Simulation summary

HSE06 predicts that Sr3LaFe2Ta2O12 [P1] has a sizes of the largest moments within atomic spheres (Fe) of 4.06 μB. HSE06 predicts that Zn2FeSbO6 [P21/m] has a sizes of the largest moments within atomic spheres (Fe) of 4.06 μB. HSE06 gives Na6VI8 [Fm-3m] a sizes of the largest moments within atomic spheres (V) of 2.74 μB. HSE06 predicts that SrCuIrO6 [C2] has a sizes of the largest moments within atomic spheres (Ir) of 0.66 μB and a sizes of the largest moments within atomic spheres (O) of 0.18 μB.